formula  space group  case  functional  result
Nb4MoGe3  C2/c, monoclinic  point defect Mo_{Ge}^{0} (next to 2 Ge and 8 Nb), supercell of 32 atoms  HSE06  density of states within about 0.4 eV of the Fermi level 0.446 states/eV per atom
Mg2Rh5B4  Fmmm, orthorhombic  point defect N_{B}, doped with 25% nitrogen  r²SCAN+SOC  density of states within about 0.4 eV of the Fermi level 0.330 states/eV per atom
Sr4Ag  Fmmm, orthorhombic  -  r²SCAN+rVV10  density of states within about 0.4 eV of the Fermi level 1.021 states/eV per atom
SrRuCoAs2  I-4m2, tetragonal  point defect V_{Sr}^{0}, supercell of 25 atoms  r2SCAN  density of states within about 0.4 eV of the Fermi level 0.366 states/eV per atom
Pt2Te3  R-3m  -  r2SCAN  density of states within about 0.4 eV of the Fermi level 0.292 states/eV per atom
LaTiSb2  P4/nmm, tetragonal  point defect V_{La}^{0}, supercell of 32 atoms  r²SCAN+SOC  density of states within about 0.4 eV of the Fermi level 0.736 states/eV per atom
In3S4  I41/amd, tetragonal  -  r2SCAN  density of states within about 0.4 eV of the Fermi level 0.324 states/eV per atom
SrCuCrAs2  I-4m2  Zr substituting for Sr, 1 in 5  r2SCAN  density of states within about 0.4 eV of the Fermi level 0.356 states/eV per atom; spin polarisation near the Fermi level 82.48 %; net spin moment of the cell 17 μB; largest spin moment on one atom 3.500 μB
PdAu3  Pmm2, orthorhombic  point defect V_{Au}^{0} (site 1 of 3), supercell of 32 atoms  r2SCAN  density of states within about 0.4 eV of the Fermi level 0.352 states/eV per atom
Ti3Pt4Si4  Immm, orthorhombic  -  r2SCAN  density of states within about 0.4 eV of the Fermi level 0.470 states/eV per atom; shear modulus (Hill average) 83.42 GPa; Young's modulus (Hill average) 219.8 GPa; Poisson's ratio (Hill average) 0.317; longitudinal speed of sound in a polycrystal 5.494 km/s; transverse speed of sound in a polycrystal 2.841 km/s
Cd6S5Se  P2/m, monoclinic  point defect P_{Se}, 1 in every 4 substituted  PBEsol  density of states within about 0.4 eV of the Fermi level 0.241 states/eV per atom
Co2HfSi2  I4/mmm, tetragonal  point defect Ir_{Hf}, doped with 11.1% iridium  r2SCAN  density of states within about 0.4 eV of the Fermi level 0.486 states/eV per atom
Ni3Cu  Imm2, orthorhombic  point defect V_{Cu}^{0}, supercell of 36 atoms  r2SCAN  density of states within about 0.4 eV of the Fermi level 1.073 states/eV per atom; spin polarisation near the Fermi level -69.46 %; net spin moment of the cell 17.2 μB; largest spin moment on one atom 0.745 μB
LaYPo2  P4/mmm, tetragonal  -  r2SCAN  density of states within about 0.4 eV of the Fermi level 0.714 states/eV per atom; highest zone-centre vibration of the computed cell 141.7 cm⁻¹
CaPdAlSi2  I-4m2, tetragonal  -  r²SCAN+SOC  density of states within about 0.4 eV of the Fermi level 0.200 states/eV per atom
TiMo7  R-3m, rhombohedral  -  r2SCAN  density of states within about 0.4 eV of the Fermi level 0.507 states/eV per atom
VNi2Al  P4/mmm, tetragonal  -  HSE06  density of states within about 0.4 eV of the Fermi level 0.611 states/eV per atom
Sr2CaAu  Cmcm, orthorhombic  point defect Na_{Ca}, 1 in every 6 substituted  HSE06  density of states within about 0.4 eV of the Fermi level 0.710 states/eV per atom
L12 Au3Cu  -  point defect Na_{Cu}, 1 in every 8 substituted  r2SCAN  density of states within about 0.4 eV of the Fermi level 0.276 states/eV per atom
TaNbNi  Fmmm, orthorhombic  point defect Mn_{Ni}, 1 in every 12 substituted  HSE06  density of states within about 0.4 eV of the Fermi level 0.716 states/eV per atom
Mg2Rh3Ge2  R-3m, rhombohedral  point defect V_{Ge}^{0}, supercell of 28 atoms  r²SCAN-L  density of states within about 0.4 eV of the Fermi level 0.454 states/eV per atom
HfZr2TiSi8  Amm2, orthorhombic  -  HSE06  density of states within about 0.4 eV of the Fermi level 0.215 states/eV per atom
In7As3Sb4  C2/m, monoclinic  point defect Sn_{In} (next to 1 As and 5 Sb), 1 in every 21 substituted  mBEEF  density of states within about 0.4 eV of the Fermi level 0.504 states/eV per atom
Ti2Ta2Co  I4/mmm, tetragonal  point defect V_{Ta}^{0}, supercell of 25 atoms  PBEsol  density of states within about 0.4 eV of the Fermi level 1.119 states/eV per atom; spin polarisation near the Fermi level -1.86 %; net spin moment of the cell 1.581 μB; largest spin moment on one atom 0.487 μB